DFT results

[r2SCAN+rVV10] CrSCl in Pmmn: maximum atom-resolved spin moment = 2.885 μ_B
[r2SCAN+rVV10] Y-Rh-Ga compound Y6Rh5Ga in Immm, (001) facet, 14.5 Å film: work function φ = 3.47 eV
[GGA-PBEsol] scandium iron silicide (ScFeSi) in I4/mmm, (100) facet, 3.8 Å film: average nearest-neighbor distance = 2.386 Å, z_max − z_min of the slab's atomic positions = 2.611 Å, shortest nearest-neighbor distance = 2.340 Å
[HISS] Nb-W-Mo compound NbW2Mo4 in I4mm, (110) facet, 11.1 Å film: computed bandgap energy = 0.00 eV